First-principles data

fergusonite lutetium niobate, Sn_Lu defect, sublattice concentration 1/4 / hybrid DFT (HSE06) / substitution energy E_sub 7.71 eV
Ag5InSn (P4/mmm), Sb substituting for Sn, 1 in 4 / PET-OMat-S (machine-learned potential) / substitution energy E_sub 0.04 eV
hafnium chromium silicide Hf₂CrSi₂ (No. 127), W_Cr defect, sublattice concentration 1/6 / N12 / substitution energy E_sub -0.27 eV
Y-Cu-Zn-Ga compound Y₄Cu₂ZnGa (No. 166), Pb_Ga defect, sublattice concentration 1/4 / PET-OMat-S (machine-learned potential) / substitution energy E_sub 0.36 eV
TiV5Sn2 (P-4m2), Al substituting for Sn, 1 in 8 / DFT (PBEsol) / substitution energy E_sub 0.03 eV
La-Ag-Sn compound La₅AgSn₂ (No. 139), Zn_Ag defect, sublattice concentration 1/4 / DFT (PBEsol) / substitution energy E_sub -0.07 eV
Y-Pd-Ni compound Y₆PdNi (No. 26), Ti_Y defect (site 2 of 4), sublattice concentration 1/24 / DFT (r2SCAN) (remark: doubtful: the cells may be in different spin or electronic states, so their differences needn't come from the stated change) / substitution energy E_sub 0.85 eV
L12 InPt₃, Sn_Pt defect, sublattice concentration 1/24 / hybrid DFT (HSE06) (remark: doubtful) / substitution energy E_sub -0.98 eV